Simulation summary

trigonal Ga2AlPAs2 in P3m1, (11-20) slab, 8.0 Å film by PBE0@PBE => IP 6.0 eV
cubic MoRu in Pm-3m, (110) slab, 6.6 Å film by r2SCAN+D3(BJ)-ATM (remark: doubtful) => magnetic moment 0.3 μB per atom
monoclinic Zn6TeS2Se3 in C2 by PBE+D3 => enthalpy of formation -0.7 eV/atom
orthorhombic NbWMo2 in Cmm2, (010) slab, 4.5 Å film by PET-MAD-S 1.6 (machine-learned potential) => surface energy γ 2.8 J m⁻²